Simulation summary

According to r2SCAN, Pd3Sr (space group #166) has a product of resistivity and electron mean free path along the least favourable axis of 35.1 ×10⁻¹⁶ Ω m². According to r2SCAN, AlAu2Pd8 (space group #12) has a product of resistivity and electron mean free path along the least favourable axis of 15.2 ×10⁻¹⁶ Ω m². At the r2SCAN level, Ge2Li2SrZn2 (space group #166) shows a product of resistivity and electron mean free path along the least favourable axis of 56.0 ×10⁻¹⁶ Ω m². At the r2SCAN level, Ir3Zn5 (space group #139) shows a product of resistivity and electron mean free path along the least favourable axis of 17.0 ×10⁻¹⁶ Ω m².